First-principles data

At the r2SCAN level, CaSc2MoO6 (space group R3) (remark: doubtful: the cell's symmetry or starting geometry may have kept it from a lower structure) shows a lattice constant a of 5.414 Å and a lattice constant c of 14.42 Å.
According to r2SCAN, Y2Sc3GaN6 (space group C2/m) has a lattice constant a of 14.22 Å, a lattice constant b of 3.267 Å and a lattice constant c of 6.515 Å.